Simulation summary

| crystal | system | functional | remark | result |
|---|---|---|---|---|
| reaction SiH3CH3* → CH3* + SiH3* on Ru/Si-terminated CsCl-type RuSi(110) precovered with 7.2 Cl per nm² | slab area 0.97 × 10⁻¹⁴ cm² per cell | harmonic transition-state theory on rev-vdW-DF2 | this method missed its lab check on clean surfaces' barriers; the barrier may be too high, as the path starts above the reactants' lowest state; the surface itself rearranges; the layer rearranges into a higher form than its reference, and a lower one may exist | log10 of the reaction probability per collision from the gas (300 °C, if the layer doesn't block it) -9.3 |
| α-AlF3(01-12) with one extra AlF3 formula unit | reaction Al* + 3 F* + 2 CH3CN(g) → AlF3(CH3CN)2(g) at the added Al atom (originally bonded to 5 F), periodic surface cell, 1.92 nm² in area | RPBE//r2SCAN+rVV10 | not checked against measurements | overall reaction energy per atom removed 0.50 eV |